Ba$_2$AuAs in Fm$\bar{3}$m was studied in r2SCAN, where its bulk modulus equals 39 GPa.

Within r2SCAN+rVV10, hexagonal Y(OH)$_3$ is found to have a bulk modulus of 87 GPa.

Within r2SCAN+U+rVV10, CuCoO$_3$ in P$\bar{1}$ is found to have a bulk modulus of 195 GPa.

Within r2SCAN, TiVF$_6$ in Fm$\bar{3}$m is found to have a bulk modulus of 101 GPa.

CaMg$_2$Pd in Cmcm was studied in r2SCAN, where its bulk modulus equals 46 GPa.

CsCl-type VMn (nonmagnetic calculation) was studied in r2SCAN, where its bulk modulus equals 261 GPa.

Cu$_3$Be$_2$O$_5$ in P4$_2$/mmc was studied in r2SCAN+U, where its bulk modulus equals 188 GPa.

HgCoS$_2$ in R3m was studied in r2SCAN, where its bulk modulus equals 62 GPa.